DFT results

- a-In–Ga–Zn–O with cation ratio In:Ga:Zn = 2:3:1, H atom (neighbours Ga at 1.84 Å (which has 4 O), In at 2.03 Å (4 O); nearest O at 2.48 and 2.62 Å) at an O vacancy holding one H (charge 0; as H on metal; the missing O was bonded to 1 In and 2 Ga; nearest metals In at 1.8 Å, Ga at 1.9 Å, Ga at 2.4 Å, Zn at 2.8 Å and In at 3.0 Å): LAK on r2SCAN geometries (remark: not checked against measurements; a learned potential made the glass; this form is never the stable one in HSE06) isotropic hyperfine constant A_iso of ¹H 270 MHz, ¹H hyperfine coupling tensor principal component (smallest in magnitude) 263 MHz, middle eigenvalue of the ¹H hyperfine matrix (ordered by magnitude) 266 MHz, ¹H hyperfine interaction along the principal axis of strongest coupling 282 MHz
- SiMe3F adsorbed on bare Cu(111), 1.14 intact molecules per nm²: r2SCAN+rVV10 (remark: this method missed its lab check) electronic adsorption energy ΔE_ads, exothermic negative -0.48 eV